Calculated properties

monoclinic K₃AlTe₃ (space group P2₁/c, #14) was studied in r²SCAN+rVV10, where its formation energy from the elements equals -1.11 eV per atom.